Crystal	Symmetry	Theory	Remark	Calculated band gap [eV]
Tl₂TiS₃	#11	r²SCAN+rVV10	-	0.5
C₁₃H₁₃NOS	#7	HSE06	-	4.3
MgSn₂Bi	#11	HSE06	-	0.0
TbBr₂Cl	#12	r²SCAN+rVV10	4f levels left out	4.3
NaPtF₆	#148	r2SCAN	-	0.0
C₈H₂₀I₄N₂O₂Pb	#15	HSE06	-	2.5
K₂SrCd₂S₄	#12	HSE06	-	2.6
Pd₈AuZn₂	#12	r2SCAN	-	0.0
Ni₃PdPt₃	#148	HSE06	-	0.0
Fr₄HgBi₂	#166	r²SCAN+rVV10	-	0.4
Y3Ag3ZrSe8	R-3m	HSE06	-	1.9
TiPd₇Cu₄	#164	r2SCAN	-	0.0
Sr₂ZnCoO₂S₂	#156	HSE06	-	3.5
Ba₄Bi₃CuO₁₂	#139	r²SCAN+U	-	0.0
BaZnAm₂S₅	#140	HSE06	-	1.3
MoMn₄Ru	#216	r2SCAN	-	0.0
C₈H₅NiS₃Se₂	#4	HSE06	-	1.4
Sr4Ag3Sn	Pmm2	r2SCAN	-	0.0
K2ZnNiF6	Fm-3m	HSE06	-	6.1
BeCoI₄	#82	r²SCAN+U+rVV10	-	2.2
CoBiSb	#31	HSE06	-	0.0
CsSmMgTe3	Cmcm	HSE06	4f levels left out	2.3
C5H3Br2N	Pnma	r²SCAN+rVV10	-	3.7
TiCrAl	Amm2	HSE06	-	0.0